First-principles data

formula	space group	theory	result
C18H17BrN2O2	P21	r2SCAN+rVV10	2p-projected electron count per C site in the occupied bands 2.7; VBM-referenced center of mass of the occupied C 2p partial DOS -5.27 eV; 1s-projected electron count per H site in the occupied bands 0.6; VBM-referenced center of mass of the occupied H 1s partial DOS -6.17 eV; 2p-projected electron count per O site in the occupied bands 4.7; VBM-referenced center of mass of the occupied O 2p partial DOS -3.95 eV
SmZnSn	P63/mmc	r²SCAN	5d-projected electron count per Sm site in the occupied bands 2.4; band center ε_5d − E_F of occupied Sm states -2.36 eV; 3d-projected electron count per Zn site in the occupied bands 9.9; band center ε_3d − E_F of occupied Zn states -7.79 eV; 5s-projected electron count per Sn site in the occupied bands 1.4; band center ε_5s − E_F of occupied Sn states -7.88 eV
C₁₁H₁₆Cl₂N₂O₂Zn	P1̄	r2SCAN+rVV10	2p-projected electron count per N site in the occupied bands 3.6; VBM-referenced center of mass of the occupied N 2p partial DOS -6.32 eV; 1s-projected electron count per H site in the occupied bands 0.6; VBM-referenced center of mass of the occupied H 1s partial DOS -6.04 eV; 3d-projected electron count per Zn site in the occupied bands 10; VBM-referenced center of mass of the occupied Zn 3d partial DOS -5.35 eV
Y2HfGe2	P4/mbm	r²SCAN	4d-projected electron count per Y site in the occupied bands 2.1; band center ε_4d − E_F of occupied Y states -2.01 eV; 5d-projected electron count per Hf site in the occupied bands 2.8; band center ε_5d − E_F of occupied Hf states -1.48 eV; 4s-projected electron count per Ge site in the occupied bands 1.3; band center ε_4s − E_F of occupied Ge states -8.48 eV
ScBiBa₂S₅	Cmc2₁	r2SCAN+rVV10	3p-projected electron count per S site in the occupied bands 5.0; VBM-referenced center of mass of the occupied S 3p partial DOS -2.52 eV
Ta3Te2Se4	P3m1	r2SCAN+rVV10	5d-projected electron count per Ta site in the occupied bands 3.9; band center ε_5d − E_F of occupied Ta states -2.78 eV; 5s-projected electron count per Te site in the occupied bands 1.8; band center ε_5s − E_F of occupied Te states -11.06 eV; 5p-projected electron count per Te site in the occupied bands 4.1; band center ε_5p − E_F of occupied Te states -2.81 eV
RuMnTaGe	F4̄3m	r²SCAN	4s-projected electron count per Ge site in the occupied bands 1.3; VBM-referenced center of mass of the occupied Ge 4s partial DOS -10.58 eV; 4p-projected electron count per Ge site in the occupied bands 2.9; VBM-referenced center of mass of the occupied Ge 4p partial DOS -5.00 eV
Ti₄CaSe₈	R3̄m	r²SCAN	3d-projected electron count per Ti site in the occupied bands 2.7; band center ε_3d − E_F of occupied Ti states -3.02 eV; 4p-projected electron count per Se site in the occupied bands 4.7; band center ε_4p − E_F of occupied Se states -3.39 eV
Ga₂RhV	P4/mmm	r²SCAN	4p-projected electron count per Ga site in the occupied bands 2.2; band center ε_4p − E_F of occupied Ga states -4.15 eV
ordered RuSn₀.₅Ge₀.₅	P4/mmm	r²SCAN	4d-projected electron count per Ru site in the occupied bands 7.6; band center ε_4d − E_F of occupied Ru states -2.79 eV; 5s-projected electron count per Sn site in the occupied bands 1.2; band center ε_5s − E_F of occupied Sn states -9.00 eV; 5p-projected electron count per Sn site in the occupied bands 2.4; band center ε_5p − E_F of occupied Sn states -5.02 eV
Ga₃AgCa₂	Fmmm	r²SCAN	4d-projected electron count per Ag site in the occupied bands 9.8; band center ε_4d − E_F of occupied Ag states -5.03 eV; 4s-projected electron count per Ga site in the occupied bands 1.3; band center ε_4s − E_F of occupied Ga states -6.30 eV; 4p-projected electron count per Ga site in the occupied bands 2.7; band center ε_4p − E_F of occupied Ga states -2.24 eV
AgK₂RbF₄	Cmcm	r²SCAN	4p-projected electron count per Rb site in the occupied bands 6.0; VBM-referenced center of mass of the occupied Rb 4p partial DOS -9.01 eV; 3p-projected electron count per K site in the occupied bands 6.0; VBM-referenced center of mass of the occupied K 3p partial DOS -11.25 eV; 4d-projected electron count per Ag site in the occupied bands 9.9; VBM-referenced center of mass of the occupied Ag 4d partial DOS -1.12 eV
K4SnGeSe6	P1	r2SCAN+rVV10	3p-projected electron count per K site in the occupied bands 6.0; VBM-referenced center of mass of the occupied K 3p partial DOS -12.98 eV; 5s-projected electron count per Sn site in the occupied bands 1.2; VBM-referenced center of mass of the occupied Sn 5s partial DOS -7.55 eV; 5p-projected electron count per Sn site in the occupied bands 2.1; 4s-projected electron count per Ge site in the occupied bands 1.3
Ag₄SbTe₄	C2/m	r2SCAN+rVV10	4d-projected electron count per Ag site in the occupied bands 9.9; band center ε_4d − E_F of occupied Ag states -4.16 eV; 5s-projected electron count per Sb site in the occupied bands 1.9; band center ε_5s − E_F of occupied Sb states -8.91 eV; 5p-projected electron count per Sb site in the occupied bands 2.7; 5s-projected electron count per Te site in the occupied bands 1.9
PtCuBa₃O₆	C2/c	r2SCAN+U	5p-projected electron count per Ba site in the occupied bands 5.8; VBM-referenced center of mass of the occupied Ba 5p partial DOS -11.48 eV; 3d-projected electron count per Cu site in the occupied bands 9.2; VBM-referenced center of mass of the occupied Cu 3d partial DOS -4.05 eV; 5d-projected electron count per Pt site in the occupied bands 7.7; VBM-referenced center of mass of the occupied Pt 5d partial DOS -3.62 eV
Ti4Ir7Sn6	Im-3m	r²SCAN	3d-projected electron count per Ti site in the occupied bands 2.8; band center ε_3d − E_F of occupied Ti states -2.07 eV; 5d-projected electron count per Ir site in the occupied bands 8.1; band center ε_5d − E_F of occupied Ir states -3.04 eV; 5s-projected electron count per Sn site in the occupied bands 1.3; band center ε_5s − E_F of occupied Sn states -8.66 eV
SnFeNb	F4̄3m	r²SCAN	5p-projected electron count per Sn site in the occupied bands 3.0; band center ε_5p − E_F of occupied Sn states -3.04 eV
ZrHf₂C₂	R3̄m	r²SCAN	5d-projected electron count per Hf site in the occupied bands 2.8; band center ε_5d − E_F of occupied Hf states -2.38 eV; 4d-projected electron count per Zr site in the occupied bands 2.8; 2p-projected electron count per C site in the occupied bands 3.3; band center ε_2p − E_F of occupied C states -3.13 eV
ZnCu₂La₈	C2/m	r²SCAN	3d-projected electron count per Zn site in the occupied bands 9.9; band center ε_3d − E_F of occupied Zn states -7.16 eV
Y₂SiAs	Cmcm	r²SCAN	4d-projected electron count per Y site in the occupied bands 2.1; 3p-projected electron count per Si site in the occupied bands 3.0; band center ε_3p − E_F of occupied Si states -2.93 eV; 4s-projected electron count per As site in the occupied bands 1.5; band center ε_4s − E_F of occupied As states -10.79 eV; 4p-projected electron count per As site in the occupied bands 3.9
Bi₂ZnY₅	Pnma	r2SCAN+rVV10	6p-projected electron count per Bi site in the occupied bands 3.8; band center ε_6p − E_F of occupied Bi states -3.00 eV
Rh₂PdTe₆	P3̄1m	r2SCAN+rVV10	4d-projected electron count per Pd site in the occupied bands 9.2; band center ε_4d − E_F of occupied Pd states -3.65 eV; 4d-projected electron count per Rh site in the occupied bands 8.3; band center ε_4d − E_F of occupied Rh states -2.67 eV; 5s-projected electron count per Te site in the occupied bands 1.8; band center ε_5s − E_F of occupied Te states -11.53 eV
GaZn₂Pd₅Ca₂	P4/mbm	r²SCAN	4p-projected electron count per Ga site in the occupied bands 2.5; band center ε_4p − E_F of occupied Ga states -2.70 eV
La2Pd4AgZn3	P-4m2	r²SCAN	4d-projected electron count per Ag site in the occupied bands 9.8; band center ε_4d − E_F of occupied Ag states -4.98 eV; 3d-projected electron count per Zn site in the occupied bands 10; band center ε_3d − E_F of occupied Zn states -7.33 eV